Computed values

r²SCAN gives FeB4 (space group P42/nmc) a density of 4.91 g/cm³ and a cohesive energy of 5.83 eV/atom.
r²SCAN+rVV10 predicts that the rhombohedral DyCsS<sub>2</sub>(0001) surface (space group R-3m) has a surface energy of 0.56 J/m².
r²SCAN predicts that Ag2CdGeO4 (space group Pmn21) has an energy of formation of -1.04 eV per atom.
r²SCAN gives the (001) surface of Bi8SiF6 (space group I4mm) (remark: perhaps lowered by a distortion) a surface energy of 0.15 J/m².